Simulation summary

formula	symmetry	method	remark	result
Ca2Ni3RhSn4	P-4m2	r2SCAN	-	states at Fermi level with spin-orbit coupling 0.49 per eV per atom
CsEuCl3	Pm-3m	r2SCAN+rVV10	-	electron effective mass 0.41 electron masses
Hf3Pd2CuAl3	P-62m	r2SCAN	-	mean Bader basin volume (Hf) 14.4 Å³; mean Bader basin volume (Pd) 25.5 Å³; mean Bader basin volume (Cu) 23.7 Å³; mean Bader basin volume (Al) 11.4 Å³
CoC2N4H2	Pnnm	r2SCAN shifted to the HSE06 gap	-	refractive index at 589 nm (along a) 1.86; refractive index at 589 nm (along b) 2.07; refractive index at 589 nm (along c) 1.66
La5InS4	I4/m	HSE06	-	calculated band gap with spin-orbit coupling 0.00 eV
BaFe2(PO4)2	P1	r2SCAN+U	-	magnetic moment 0.00 μB per atom
Cu5AgZn2	Amm2	r2SCAN	metallic, and in good metals electrons carry most of the heat	bulk over shear modulus 3.25; longitudinal sound speed 4.65 km/s; transverse sound speed 2.17 km/s; mean sound speed 2.44 km/s; Debye temperature 312 K; minimum lattice thermal conductivity 0.92 W/(m K)
V5Al	Cmmm	r2SCAN	-	volume 13.9 Å³ per atom
MgRhAl11	C2/m	r2SCAN	-	states at the Fermi level per eV per atom of its element (Rh 4d) 0.37; states at the Fermi level per eV per atom of its element (Al 3p) 0.24
Pb2Al2Si2O9	Pbcn	r2SCAN	-	nearest neighbours (Si–O) 1.61 Å; nearest neighbours (Al–O) 1.85 Å; nearest neighbours (Pb–O) 2.38 Å
Ta5Nb4Rh	P4/mmm	r2SCAN	-	states at the Fermi level per eV per atom of its element (Ta 5d) 0.90; states at the Fermi level per eV per atom of its element (Nb 4d) 1.06; states at the Fermi level per eV per atom of its element (Rh 4d) 0.50
Pb4HgF10	R-3m	r2SCAN shifted to the HSE06 gap	-	refractive index at long wavelengths 1.80; electronic permittivity 3.23; refractive index at 589 nm 1.83; birefringence at long wavelengths 0.016; birefringence at 589 nm 0.019; Abbe number 33
Ta5AlB2	I4/mcm	r2SCAN	-	states at the Fermi level 0.40 per eV per atom
Cu8Fe2O5(PO4)4	C2	r2SCAN+U	-	bulk over shear modulus 2.00; longitudinal sound speed 6.35 km/s; transverse sound speed 3.48 km/s; mean sound speed 3.88 km/s; Debye temperature 506 K; minimum lattice thermal conductivity 1.4 W/(m K)
Pd8Au2S	P-1	r2SCAN	-	electrons per atom (filled shells, Pd 4d) 9.3; band centre from the Fermi level (filled shells, Pd 4d) -2.53 eV; electrons per atom (filled shells, Au 5d) 9.7; band centre from the Fermi level (filled shells, Au 5d) -3.88 eV; electrons per atom (filled shells, S 3p) 4.0; band centre from the Fermi level (filled shells, S 3p) -7.08 eV
C15H12S8	P21/c	r2SCAN+rVV10	-	electron mass (at 14° from [101]) 12 m_e; electron mass (along b) 19 m_e